Computed values

HISS predicts that Cd2Sn2SSe3 in Pmm2 (fixed Pb2Sn2SSe3 cell) has a computed band gap of 0.73 eV.
HISS gives LaAgO in P4/nmm (remark: without LO-TO splitting) a highest zone-center phonon of 453 cm⁻¹.